DFT results

## PuLiCsO3 [P2_1/m, no. 11]
r2SCAN results
on-site magnetic moment m_Pu: 3.49 Bohr magnetons

## InGa3Te4 [P63mc]
r²SCAN+rVV10 results
linear pressure coefficient of Eg: -215 meV/GPa
calculated bandgap volume deformation potential αV: 4.79 eV
calculated direct band gap deformation potential ∂Eg,dir/∂ln V: 0.92 eV
bulk modulus: 22.3 GPa

## PbSr2Si3O9 [P-1, no. 2]
r2SCAN results
E above hull: 5 meV atom⁻¹
cohesive energy: 6.03 eV atom⁻¹
mass density: 4.67 g/cm³
ΔHf (incl. SOC): -2.945 eV atom⁻¹

## TiNa3CsO4 [P-1, no. 2]
r2SCAN results
E above hull: 0.0 meV atom⁻¹
cohesive energy: 4.51 eV atom⁻¹
mass density: 3.50 g/cm³

## TbKP4O12 [P2_1, no. 4]
r2SCAN results
K 3p orbital occupancy per atom: 6.0
mean energy of the filled potassium 3p states measured from the valence band edge: -10.77 eV
Tb 5d orbital occupancy per atom: 1.1
mean energy of the filled terbium 5d states measured from the valence band edge: -3.73 eV
P 3p orbital occupancy per atom: 1.1
mean energy of the filled phosphorus 3p states measured from the valence band edge: -5.73 eV

## Sc2ZnIn2 [Amm2]
r2SCAN results
(ρλ)_max (worst transport axis): 19.9 ×10⁻¹⁶ Ω m²
current spin polarization: -17 %

## BPSe4 [P222, no. 16]
r²SCAN+rVV10 results
calculated bandgap energy: 1.6 eV

## FeTaSe4 [P2/m]
r²SCAN+rVV10 results
Fe-3d N(EF) per eV per Fe atom: 0.16
Ta-5d N(EF) per eV per Ta atom: 0.46
Se-4p N(EF) per eV per Se atom: 0.17